vdW-DF-cx run on Ga₃PAs₂ [I4̄m2] finished: calculated minimum vertical band gap = 0.706 eV
DD-RSH-CAM+SOC run on ordered NaTaSe₀.₅S₁.₅ [P3m1] finished: calculated minimum vertical band gap = 1.441 eV